Calculated properties

With r2SCAN, we obtain for Cl impurity at the fcc-Cu Σ13(320)[001] STGB (on a Cu site at a distance of 1.0 Å from the grain boundary plane, 1 solute atom per 0.69 nm² of boundary) (remark: this method missed its lab check) a segregation energy from a substitutional site in bulk Cu (negative if bound) of -1.00 eV.